Calculations on the (11-20) surface of PdNiAuIn2 in P3m1 (6.6 Å film) with HSE06 yield a N(E) within ~0.2 eV of EF of 0.439 states/eV per atom.
With r2SCAN, we obtain for the (100) surface of Pt4Ag5 in I4/mmm (8.5 Å film) a N(E) within ~0.2 eV of EF of 0.639 states/eV per atom.
With PBEsol, we obtain for a (110) film of NiCo4 (thickness ≈ 8 Å, indexed as {210} in the underlying cubic cell, Cu substituted for the outermost Co) a N(E) within ~0.2 eV of EF of 1.141 states/eV per atom, a spin polarization ratio near the Fermi energy of -68.06 % and a largest on-site spin moment of 1.729 μB.
Calculations on BiSnInMg in P4mm, No. 99 with MGGAC yield a N(E) within ~0.2 eV of EF of 0.447 states/eV per atom.
With r2SCAN, we obtain for Pd7Sc3 in C2/m, No. 12 a N(E) within ~0.2 eV of EF of 0.319 states/eV per atom.
With r2SCAN, we obtain for a (1 0 0)-oriented surface of Sn3PdBa in I4mm, No. 107 (7.3 Å thick) a N(E) within ~0.2 eV of EF of 0.458 states/eV per atom.
Calculations on Ga2CoZr in Cmcm, No. 63 with PBEsol yield a N(E) within ~0.2 eV of EF of 0.509 states/eV per atom, a G_VRH of 75.24 GPa, a Hill-averaged Young's modulus of 193.7 GPa, a Hill-averaged Poisson ratio of 0.287, an aggregate compressional wave velocity VP of 5.595 km s⁻¹ and a transverse sound velocity vt of the polycrystalline aggregate of 3.057 km s⁻¹.
With r2SCAN, we obtain for a (1 0 0)-oriented surface of AuV2S4 in Imm2, No. 44 (6.3 Å thick) a N(E) within ~0.2 eV of EF of 0.265 states/eV per atom.